Calculated properties

Q: What does r2SCAN give for an In atom (bonded to 5 O; to 6 O without the defect; 2.46 Å from the defect) at an O vacancy holding one H (charge -1; as H on metal; the missing O was bonded to 4 In; nearest metals In at 2.0 Å, In at 2.2 Å, In at 2.3 Å, In at 2.6 Å and Zn at 3.5 Å) in a-InZnO (In:Zn = 2:1) (remark: such values missed their lab check, which had only other elements; a learned potential made the glass; it may ionize in a larger cell; metals trap two of the electrons, and in HSE06 such forms are almost never as stable as charge +1)?
A: The ¹¹⁵In quadrupole coupling C_Q (eQV_zz/h) is -115 MHz and the η (EFG) is 0.69.

Q: What does LAK on r2SCAN geometries give for an In atom (with a share of the trapped electrons; neighbours O at 2.14, 2.22, 2.27, 2.42 and 2.45 Å; nearest metal Zn at 3.02 Å; 3.4 Å from the defect) at an O vacancy holding one H (charge -1; as H on metal; the missing O was bonded to 2 In, 1 Ga and 1 Zn; nearest metals Zn at 1.9 Å, In at 2.3 Å, In at 2.3 Å, Ga at 2.5 Å and In at 3.4 Å) in amorphous multicomponent oxide with In, Ga and Zn cations in a mole ratio of 1:2:1 (remark: such values missed their lab check, which had only other elements; a learned potential made the glass; it may ionize in a larger cell; metals trap two of the electrons, and in HSE06 such forms are almost never as stable as charge +1; the sign means little, as η is near 1)?
A: The ¹¹⁵In quadrupole coupling C_Q (eQV_zz/h) is 173 MHz and the η (EFG) is 0.89.

Q: What does r2SCAN give for an In atom (bonded to 6 O; to 5 O without the defect; 2.62 Å from the defect) at two interstitial H from a split H2 (charge 0; as one H on metal and a hydroxyl; the metals nearest to either H are In at 1.8 Å, In at 2.6 Å, In at 2.6 Å, In at 2.6 Å and In at 2.7 Å) in amorphous multicomponent oxide with In, Ga and Zn cations in a mole ratio of 4:1:1 (remark: such values missed their lab check, which had only other elements; a learned potential made the glass)?
A: The ¹¹⁵In quadrupole coupling C_Q (eQV_zz/h) is -159 MHz and the η (EFG) is 0.89.

Q: What does r2SCAN give for an In atom (with a share of the trapped electrons; neighbours O at 2.20, 2.22, 2.27, 2.30 and 2.44 Å; nearest metal Ga at 2.93 Å; 2.07 Å from the defect) at an O vacancy (charge 0; the missing O was bonded to 1 In and 2 Ga; nearest metals Ga at 1.5 Å, In at 2.1 Å, Ga at 2.1 Å, In at 3.0 Å and In at 3.5 Å) in a-InGaO (In:Ga = 2:1) (remark: such values missed their lab check, which had only other elements; a learned potential made the glass)?
A: The ¹¹⁵In quadrupole coupling C_Q (eQV_zz/h) is 159 MHz and the η (EFG) is 0.51.

Task: estimate the LAK on r2SCAN geometries result for an In atom (bonded to 5 O; 2.70 Å from the defect) at an O vacancy (charge +2; the missing O was bonded to 4 In; nearest metals In at 2.1 Å, In at 2.2 Å, In at 2.5 Å, In at 2.7 Å and In at 3.0 Å) in amorphous multicomponent oxide with In, Ga and Zn cations in a mole ratio of 10:1:1 (remark: such values missed their lab check, which had only other elements; a learned potential made the glass; includes a lasting rearrangement of the glass).
Answer: ¹¹⁵In quadrupole coupling C_Q (eQV_zz/h) 155 MHz

Task: estimate the r2SCAN result for an In atom (bonded to 6 O at 2.03 to 2.45 Å) in amorphous multicomponent oxide with In, Ga and Zn cations in a mole ratio of 2:1:3 (defect-free, quenched sample 4) (remark: such values missed their lab check, which had only other elements; a learned potential made the glass).
Answer: ¹¹⁵In quadrupole coupling C_Q (eQV_zz/h) -330 MHz and η (EFG) 0.17

Task: estimate the HSE06 on r2SCAN geometries result for an In atom (bonded to 6 O at 2.03 to 2.41 Å) in amorphous In2O3 (defect-free, quenched sample 6) (remark: such values missed their lab check, which had only other elements; a learned potential made the glass).
Answer: ¹¹⁵In quadrupole coupling C_Q (eQV_zz/h) 301 MHz

Task: estimate the LAK on r2SCAN geometries result for an In atom (bonded to 6 O; 2.92 Å from the defect) at interstitial H (charge +1; as a hydroxyl; nearest metals Zn at 2.4 Å, Zn at 2.4 Å, In at 2.6 Å, Ga at 2.7 Å and In at 2.9 Å) in amorphous multicomponent oxide with In, Ga and Zn cations in a mole ratio of 5:1:6 (remark: such values missed their lab check, which had only other elements; a learned potential made the glass; the sign means little, as η is near 1).
Answer: ¹¹⁵In quadrupole coupling C_Q (eQV_zz/h) 127 MHz

Task: estimate the LAK on r2SCAN geometries result for an In atom (bonded to 5 O; to 6 O without the defect; 2.63 Å from the defect) at an O vacancy (charge 0; the missing O was bonded to 3 In and 1 Ga; nearest metals Ga at 1.6 Å, In at 2.1 Å, In at 2.6 Å, In at 2.6 Å and Ga at 3.6 Å) in a-InGaO (In:Ga = 1:1) (remark: such values missed their lab check, which had only other elements; a learned potential made the glass).
Answer: ¹¹⁵In quadrupole coupling C_Q (eQV_zz/h) -466 MHz

Task: estimate the r2SCAN result for an In atom (bonded to 5 O and 1 H; to 7 O without the defect; 2.25 Å from the defect) at interstitial H (charge -1; as H on metal; nearest metals In at 1.7 Å, In at 2.3 Å, Ga at 3.0 Å, In at 3.1 Å and Ga at 3.1 Å) in a-InGaO (In:Ga = 1:2) (remark: such values missed their lab check, which had only other elements; a learned potential made the glass; usually not the lowest form at this charge).
Answer: ¹¹⁵In quadrupole coupling C_Q (eQV_zz/h) -255 MHz and η (EFG) 0.54

Q: What does r2SCAN give for an In atom (bonded to 6 O at 2.10 to 2.29 Å) (the higher in coupling of 2 such) in a-InZnO (In:Zn = 5:1) (defect-free, quenched sample 6) (remark: such values missed their lab check, which had only other elements; a learned potential made the glass; the sign means little, as η is near 1)?
A: The ¹¹⁵In quadrupole coupling C_Q (eQV_zz/h) is 102 MHz and the η (EFG) is 0.99.

Task: estimate the HSE06 on r2SCAN geometries result for an In atom (bonded to 4 O; to 5 O without the defect; 2.78 Å from the defect) at interstitial H (charge -1; as a hydroxyl; nearest metals Ga at 2.4 Å, In at 2.5 Å, In at 2.8 Å, In at 3.0 Å and In at 3.6 Å) in amorphous In-Ga-Zn oxide (In:Ga:Zn = 3:2:1) (remark: such values missed their lab check, which had only other elements; a learned potential made the glass; it may ionize in a larger cell; metals trap two of the electrons, and in HSE06 such forms are almost never as stable as charge +1).
Answer: ¹¹⁵In quadrupole coupling C_Q (eQV_zz/h) -340 MHz

Task: estimate the r2SCAN result for an In atom (bonded to 5 O at 2.08 to 2.23 Å) in amorphous multicomponent oxide with In, Ga and Zn cations in a mole ratio of 3:1:1 (defect-free, quenched sample 7) (remark: such values missed their lab check, which had only other elements; a learned potential made the glass; the sign means little, as η is near 1).
Answer: ¹¹⁵In quadrupole coupling C_Q (eQV_zz/h) 152 MHz and η (EFG) 0.96

Q: What does HSE06 on r2SCAN geometries give for an In atom (bonded to 5 O; to 6 O without the defect; 2.58 Å from the defect) at an O vacancy holding one H (charge +1; as H on metal; the missing O was bonded to 3 In and 1 Ga; nearest metals In at 2.0 Å, In at 2.4 Å, Ga at 2.5 Å, In at 2.6 Å and In at 2.8 Å) in a-InGaO (In:Ga = 3:1) (remark: such values missed their lab check, which had only other elements; a learned potential made the glass; includes a lasting rearrangement of the glass; the sign means little, as η is near 1)?
A: The ¹¹⁵In quadrupole coupling C_Q (eQV_zz/h) is -268 MHz.

Q: What does HSE06 on r2SCAN geometries give for an In atom (bonded to 6 O at 2.08 to 2.33 Å) in amorphous multicomponent oxide with In, Ga and Zn cations in a mole ratio of 2:1:1 (defect-free, quenched sample 8) (remark: such values missed their lab check, which had only other elements; a learned potential made the glass; the sign means little, as η is near 1)?
A: The ¹¹⁵In quadrupole coupling C_Q (eQV_zz/h) is -176 MHz.

Q: What does r2SCAN give for an In atom (bonded to 5 O at 2.02 to 2.25 Å) in a-InZnO (In:Zn = 1:5) (defect-free, quenched sample 3) (remark: such values missed their lab check, which had only other elements; a learned potential made the glass)?
A: The ¹¹⁵In quadrupole coupling C_Q (eQV_zz/h) is -183 MHz and the η (EFG) is 0.35.

Task: estimate the HSE06 on r2SCAN geometries result for an In atom (bonded to 6 O at 2.12 to 2.42 Å) in amorphous In-Ga-Zn oxide (In:Ga:Zn = 5:1:3) (defect-free, quenched sample 6) (remark: such values missed their lab check, which had only other elements; a learned potential made the glass).
Answer: ¹¹⁵In quadrupole coupling C_Q (eQV_zz/h) -166 MHz